Calculated properties

HfF4 (100), reaction Hf(hfac)3* + F* + Hhfac(g) → Hf(hfac)4* + HF(g) at a top Hf atom (originally bonded to 6 F), in-plane supercell area: 1.52 nm2
functional: HSE06-D3(BJ)//r2SCAN+rVV10
remark: not checked against measurements; a state may be metastable; crowded by its periodic images
reaction energy of the ligand uptake step: 1.46 eV